{"compound": "Sr3Te2S", "space_group": "No. 139", "system": "S-site F (F_S)", "method": "r2SCAN+rVV10 with HSE06 band edges", "remark": "further charges may be stable", "unpaired electrons (charge +1)": 0.00, "unpaired electrons (charge 0)": 1}
{"compound": "KNa2O(OH)", "space_group": "No. 107", "system": "K vacancy (V_K)", "method": "r2SCAN with HSE06 band edges", "remark": "further charges may be stable", "unpaired electrons (charge 0)": 1, "unpaired electrons (charge -1)": 0.00}